| formula | symmetry | system | functional | result |
|---|---|---|---|---|
| BiNi2AlO6 | R3 | - | r²SCAN+U+rVV10 | formation energy per atom -1.67 eV atom⁻¹ |
| SnS6 | P-1 | - | HSE06 | calculated band gap E_g 1.62 eV |
| LiMoO2 | Fd-3m | - | r²SCAN+U | highest magnetic moment on any atom 1.70 Bohr magnetons; J_s 0.00 T; energy change from FM to the most stable non-FM ordering -260 meV per magnetic atom |
| La2FeGe4 | Amm2 | double counting: fixed, kelvin: 600 | PBEsol+DMFT at 600 K with a fixed double counting, paramagnetic | DMFT gap in the paramagnetic phase 0.0 eV; DMFT mass renormalization 1.70; linear specific-heat coefficient γ (DMFT, per f.u.) 31.8 mJ/(mol K²); largest long-lived local moment along one axis in paramagnetic DMFT 1.00 Bohr magnetons; highest DMFT-calculated instantaneous local moment along the quantization axis 1.91 Bohr magnetons |